Computed values

| crystal | symmetry | theory | result |
|---|---|---|---|
| monoclinic CsPO<sub>2</sub>S | P2<sub>1</sub>/c, No. 14 | DFT (r2SCAN) | m<sub>n</sub>* at 5° to the bc-plane normal 0.43 m_e; effective electron mass in the b direction 0.45 m_e; electron effective mass along a direction 5° from [001] 0.50 m_e |
| monoclinic CsAcVS<sub>4</sub> | P2<sub>1</sub>/m, No. 11 | r2SCAN+rVV10 | absolute value of the spin moment μ<sub>S</sub> at the V site (SOC included) 0.83 μB |
| tetragonal ordered CdGe<sub>0.5</sub>Si<sub>0.5</sub>P<sub>2</sub> | I-4, No. 82 | hybrid DFT (HSE06) | calculated E<sub>g</sub>^dir 2.08 eV; bandgap calculated with spin–orbit coupling (SOC) 2.07 eV |
| tetragonal FeIn<sub>2</sub>Te<sub>4</sub> | I-4, No. 82 | hybrid DFT (HSE06) | calculated VBM–CBM gap 1.6 eV |